DFT results

Ru2Al3 (I4/mmm), Au substituting for Ru, 1 in 18 by r²SCAN => lattice constant a 3.079 Å, lattice constant c 14.36 Å, mean distance from the doped site to its 14 nearest neighbours 2.833 Å, change in volume per atom 0.739 %
KLiCrO₄ (potassium lithium chromium oxide) (I-4) by HSE12s => calculated smallest direct gap 4.921 eV
In₃Ga₃PSb₅ (Cm), Pb_In center (next to 1 P and 3 Sb), 1 in 9 by optB88-vdW (remark: doubtful: it includes the strain energy of another functional's geometry) => substitution energy 0.68 eV
Pt₅Te (platinum telluride) (C2/m) by r²SCAN => density of states within about 0.4 eV of the Fermi level 0.822 states/eV per atom, shear modulus (Hill average) 25.58 GPa, Young's modulus (Hill average) 73.81 GPa, highest zone-centre vibration of the computed cell 155.3 cm⁻¹, Poisson's ratio (Hill average) 0.443, longitudinal speed of sound in a polycrystal 3.655 km/s
SiC₃O₈ (C2) by HSE06 => calculated band gap 9.12 eV
Pd₆AuSb₂ (palladium gold antimonide) (C2/m), (010) surface plane, 6.2 Å film by r²SCAN => density of states within about 0.2 eV of the Fermi level 0.502 states/eV per atom
AgNCO (P2₁/m), Sn_N center, 1 in 8 by r2SCANh (remark: doubtful) => calculated widest gap near the Fermi level 1.239 eV
intermetallic Ti₅Ru₄Ga (P4/mmm), Ru_Ga[0] center, 40-atom cell, from the pure elements by HSE06 (remark: doubtful: it includes the strain energy of another functional's geometry) => defect formation energy -1.49 eV
Ta₃WC₃ (tantalum tungsten carbide) (R3m) by PBEsol => elastic constant C33 529.8 GPa, elastic constant C44 147.6 GPa, Poisson's ratio (Hill average) 0.282, longitudinal speed of sound in a polycrystal 5.884 km/s, transverse speed of sound in a polycrystal 3.241 km/s, elastic Debye temperature 471.8 K
LaCo₂BP (I4mm) by PBEsol+DMFT => largest lasting moment of a d shell in the paramagnet 0.129 μB, largest instantaneous moment of a d shell 1.403 μB
Fr₂TaOCl₅(100) slab (I4mm), 14.2 Å film by HSE06 => calculated smallest direct gap 4.106 eV
intermetallic Hf₂Rh₂In(101) slab (P4/mbm), 10.3 Å film by PBEsol => work function 3.77 eV